a mean-field microkinetic model on RPBE//rev-vdW-DF2 (worse than guessing on published processes) run on thermal ALD of MoSi2 by sequential MoCl5 and then SiH4 exposures on Mo/Si-terminated tetragonal-phase MoSi2(110), doses: 10 Pa for 2 s then 100 Pa for 10 s, with 5 s purges (remark: this model missed its lab check; some by-products' volatility is assumed; no growth of MoSi2; that may be false, as this functional puts deposition too far uphill; the amount may depend on the film's assumed reach) finished: net Mo growth per cycle (100 °C) = 0.00 atoms/nm², net Si growth per cycle (100 °C) = 0.00 atoms/nm², net Mo growth per cycle (200 °C) = 0.00 atoms/nm², net Si growth per cycle (200 °C) = 0.00 atoms/nm², net Mo growth per cycle (300 °C) = -0.0085 atoms/nm², net Si growth per cycle (300 °C) = -0.017 atoms/nm²
a mean-field microkinetic model on optB88-vdW//rev-vdW-DF2 (worse than guessing on published processes) run on Cp2MoCl2/NH3 thermal ALD process for Mo on a Mo(110) surface, doses: 10 Pa for 2 s then 100 Pa for 10 s, with 5 s purges (remark: this model missed its lab check; the precursor already loosens a ligand as it lands; the model has no sink for the precursor's carbon, so any that stays limits growth; no growth of Mo, with solid C favoured; that may be false, as this functional puts deposition too far uphill) finished: net Mo growth per cycle (100 °C) = 0.00 atoms/nm², net Mo growth per cycle (200 °C) = 0.00 atoms/nm², net Mo growth per cycle (300 °C) = 0.00 atoms/nm², net Mo growth per cycle (400 °C) = 0.00 atoms/nm²